When Ti(N(CH3)2)Cp adsorbed on Al-terminated Al3Ti(110) is calculated with rev-vdW-DF2, the shortest bond from adsorbate Ti to surface Ti is 2.82 Å, the shortest bond from adsorbate Ti to surface Al is 2.84 Å, the shortest bond from adsorbate N to surface Al is 1.98 Å, the Ti-N bond length within the adsorbate is 2.16 Å, the C-N bond length within the adsorbate is 1.47 Å and the longest Ti-C bond length within the adsorbate is 2.44 Å.
When Ti(C2H5)CpCl2 adsorbed on Al-terminated γ-TiAl(110) is calculated with rev-vdW-DF2, the shortest bond from adsorbate Ti to surface Ti is 2.68 Å, the shortest bond from adsorbate Ti to surface Al is 2.74 Å, the shortest bond from adsorbate C to surface Al is 2.17 Å, the shortest bond from adsorbate Cl to surface Al is 2.39 Å, the longest Ti-C bond length within the adsorbate is 2.66 Å and the Ti-H bond length within the adsorbate is 2.10 Å.